DFT results

A Cl atom (in AlCl2; bonded to Al) of reacted AlCl3 (split into AlCl2 (on Hf and O) and Cl (on Hf)) on hydroxyl-covered monoclinic HfO₂(001) with a bridging OH density of 7.6 × 10¹⁴ cm⁻² (0.95 nm⁻² coverage) was studied in r2SCAN+rVV10 (remark: other products may be lower), where its bond length Cl-Al equals 2.13 Å and its height above the adsorbate-free surface's top heavy atom equals 2.8 Å.